Computed values

We ran PET-OMat-S (machine-learned potential) on open-framework Si (Si24) in Cmcm (+1.6% uniaxial strain along [001], other dimensions held) and found that its energy relative to the unstrained cell is 2.290 meV/atom and its uniaxial stress, positive in tension is 2.083 GPa. We ran HSE12s on Hf4BP3 in Pm-3m, no. 221 and found that its density of states within about 0.2 eV of the Fermi level is 0.234 states/eV per atom. We ran r2SCAN meta-GGA on the Nb-W-Ta compound Nb4W2Ta3 in P-3m1, no. 164 (cell parameters taken from Nb4W2Mo3) and found that its theoretical band gap is 0.0 eV. When the Mn-Fe-Pt-Ni compound MnFePt2Ni2 in P2, no. 3 is calculated with TM, the density of states within about 0.4 eV of the Fermi level is 1.179 states/eV per atom and the largest spin moment on one atom is 3.138 μB. We ran HSE06 hybrid DFT on the lead tin selenide Pb4SnSe5 in R-3m, no. 166 (external pressure of 4.5 GPa) and found that its theoretical smallest direct gap is 0.177 eV. When Ti5Cu6Al in Immm (-0.8% biaxial strain in the (010) plane) is calculated with r2SCAN meta-GGA, the net magnetic moment is 0.4 μB per atom. When ScHI2 in R3m (+1.5% shear strain between [1-100] and [0001]) is calculated with mBJ (remark: doubtful), the mean electron effective mass is 1.40 electron masses. When AsS (arsenic monosulfide) in Fm-3m, no. 225 is calculated with SCAN+rVV10, the density of states within about 0.2 eV of the Fermi level is 0.627 states/eV per atom, the mean Fermi velocity is 11.66 10⁵ m/s and the energy relative to the C2/c structure is 362.8 meV/atom. When the Pt-Cu-Al compound PtCu2Al in P4/mmm, no. 123 is calculated with DFT-LDA, the volume is 13 Å³ per atom. We ran TASK on beta-acetonitrile (C2H3N) (external pressure of 6 GPa) and found that its hole mass (harmonic mean over directions) is 1.278 m_e. When Co4Pd4Pt5 in I4/m is calculated with vdW-DF, the theoretical band gap is 0.0 eV. We ran DFT (PBEsol) on the vanadium molybdenum oxide V2MoO8 in Cmm2, no. 35 (+1.5% uniaxial deformation along [100], cell otherwise fixed) and found that its theoretical smallest direct gap is 1.233 eV.